DFT results

At the SevenNet-0 (machine-learned potential) level, Pt2NiCu (space group P-6m2) shows a ΔHf of -0.07 eV/atom.
At the GGA-PBE level, ScTaInC (space group P-6m2) shows a DOS near EF (about ±0.2 eV) of 0.340 states/eV per atom.
According to LDA (VWN), PtMn (space group R-3m) (remark: not the ground state; doubtful: it includes the strain energy of another functional's geometry) has an energy relative to the P4/mmm phase of 179.6 meV/atom.
At the r²SCAN level, TaNbMo2Co8 (space group P3m1) (+1% uniaxial deformation along [1-100]) shows a DOS near EF (about ±0.4 eV) of 1.116 states/eV per atom, an electron spin polarization in an energy window around EF of -27.81 % and a highest spin magnetic moment among all atomic sites of 1.879 μ_B.
According to r²SCAN, Au4SnIn (space group R3) (under an applied pressure of 8 GPa) has an a-axis length of 5.465 Å, a c-axis lattice parameter of 13.05 Å, a density of 15.07 g/cm3, an average nearest-neighbor distance of 2.778 Å and an average of the 16 shortest interatomic distances from the In site of 3.239 Å.
At the PBE+D3(BJ) level, Al4Se3S (space group P3m1) (+1% uniaxial deformation along [11-20]) shows a lowest ω_opt(Γ) (< 0 if imaginary) of 21.70 cm⁻¹ and an ε∞ (isotropic average) of 6.528.
At the GGA-PBEsol level, GaIn5N6 (space group P3m1) (+1.2% uniaxial deformation along [0001]) shows an a-axis length of 3.468 Å, a c-axis lattice parameter of 17.16 Å, a density of 6.762 g/cm3, an average nearest-neighbor distance of 2.103 Å, a minimum first-shell distance around N of 1.938 Å and a longest N–X distance (X = first-shell neighbor) of 2.190 Å.
According to PET-OMat-S (machine-learned potential), NiCoB (space group Fmmm) has a V/N of 8.6 Å^3/atom.
According to r²SCAN, AgB (space group P63/mmc) has a density of 7.635 g/cm3, an average nearest-neighbor distance of 2.044 Å, an a-axis length of 4.341 Å, a c-axis lattice parameter of 3.163 Å and an average of the 3 shortest interatomic distances from the Ag site of 2.506 Å.
According to PET-OMat-S (machine-learned potential), tin disulfide (space group Fd-3m) (+2.25% biaxial strain in (001), no Poisson relaxation) has a ΔE vs. the undeformed cell of 6.232 meV/atom and an average in-plane normal stress (+ tensile, − compressive) of 1.706 GPa.
According to RPBE, HgMgSeTe (space group R3m) has a B0 of 36 GPa.
According to GGA-PBE, WTeO6 (space group P4mm) has a density of 6.078 g/cm3, an average nearest-neighbor distance of 1.906 Å, an a-axis length of 5.397 Å, a c-axis lattice parameter of 3.821 Å and an average of the 5 shortest interatomic distances from the Te site of 1.910 Å.